First-principles data

compound, system, functional, remark, ionization potential (IP) [eV]
In3GaTe2Se2, "sheet, -2% uniaxial strain in its plane, at right angles to a shortest lattice vector", PBEsol, doubtful, 5.65
ordered ZrS1.5Se0.5, "nanosheet, +1.6% biaxial strain in its plane", r2SCAN, -, 7.01
PtZrS4, "nanosheet, on the lattice of HfZrS4", r2SCAN+rVV10, -, 6.62
BiSbSe3, nanosheet, PBE0@PBE, -, 6.26
ordered In0.5Ga0.5S0.5Se0.5, nanosheet, PBEsol, doubtful, 6.40
WSSe, nanosheet, HSE06@PBE, -, 5.56
WTe2, "sheet, -0.8% uniaxial strain in its plane, at right angles to a shortest lattice vector", PBE, -, 4.69
MnBiSbTe4, nanosheet, WC, -, 4.45
Ge2SiP3, nanosheet, PBE+D3(BJ), -, 5.70
GeSe, nanosheet, HSE06@PBE, -, 4.40
GeBi2Te4, nanosheet, r2SCAN, doubtful, 4.75
MoS2, nanosheet, revTPSS, -, 5.95
SiV2MoO10, "nanosheet, +0.75% uniaxial strain in its plane, at right angles to a shortest lattice vector", PBEsol, -, 8.30
Si3H, "sheet, +1% biaxial strain in its plane", HSE06, -, 5.09
MoSSe, "nanosheet, -1% biaxial strain in its plane", HSE06, doubtful, 6.38
TeI, "nanosheet, -1.5% biaxial strain in its plane", HSE06@PBE, -, 5.77